{"formula": "Mg2Cd", "sg": "Cmcm", "xc": "isotropic Eliashberg theory in PBEsol", "isotropic Migdal–Eliashberg critical temperature [K]": 0.0}
{"formula": "NbVO5", "sg": "P21/m", "xc": "r2SCAN+D4", "atomic volume [Å^3/atom]": 13}
{"formula": "orthorhombic Y3C4H2", "sg": "Cmmm, no. 65", "xc": "DFT (r2SCAN)", "enthalpy of formation [eV atom⁻¹]": -0.5}
{"formula": "rhombohedral Li2SeTeZn", "sg": "R3m, no. 160", "xc": "PBEsol's harmonic phonons, and in part a learned potential's expansion of a structure that it relaxed and DFT didn't", "band gap zero-point renormalisation (ZPR) [meV]": -116, "zero-point plus thermal correction to the bandgap at T = 300 K [meV]": -256, "dE_g/dT near 300 K [meV/K]": -0.638}
{"formula": "hexagonal lanthanum copper aluminum germanide (La3CuAl3Ge2)", "sg": "P-62m, no. 189", "xc": "DFT (PBEsol)", "ρ(300 K) [micro-ohm cm]": 88}
{"formula": "orthorhombic thorium vanadium nitride (ThVN3)", "sg": "Ima2, no. 46", "xc": "DFT (r2SCAN)", "remark": "without LO-TO splitting", "highest-frequency Γ mode without LO–TO splitting [1/cm]": 891}
{"formula": "rhombohedral AsTe2Zr2", "sg": "R-3m, no. 166", "xc": "r2SCAN+rVV10", "maximum plasma frequency over all directions [eV]": 4.24, "average basal-plane plasma frequency ω_pl [eV]": 4.24}
{"formula": "monoclinic B2BaBeO5", "sg": "C2, no. 5", "xc": "r2SCAN+rVV10", "remark": "without LO-TO splitting", "highest-frequency Γ mode without LO–TO splitting [1/cm]": 1389}
{"formula": "tetragonal sodium fluoroborate", "sg": "I4_1/a, no. 88", "xc": "hybrid DFT (HSE06)", "calculated E_g^dir [eV]": 10.28, "D_calc [g/cc]": 2.68, "expt.": "NaBF4 (Cmcm): density = 2.47 g/cm³ (293.15 K)"}
{"formula": "tetragonal strontium tantalum oxide (SrTaO3)", "sg": "I4/mcm, no. 140", "xc": "DFT (r2SCAN)", "net magnetic moment μ [Bohr magnetons per atom]": 0.0}
{"formula": "AsPSe3", "sg": "P3", "case": "gap: HSE06, wavelength: 589, thickness: 50", "xc": "r2SCAN with independent particles and HSE06's gap, at long wavelengths", "long-wavelength refractive index (IPA)": 3.78, "zero-frequency birefringence at the independent-particle level": 0.355}
{"formula": "trigonal yttrium hafnium copper silicide (Y5HfCu6Si6)", "sg": "P-31m, no. 162", "xc": "DFT (r2SCAN)", "atomic volume [Å^3/atom]": 18}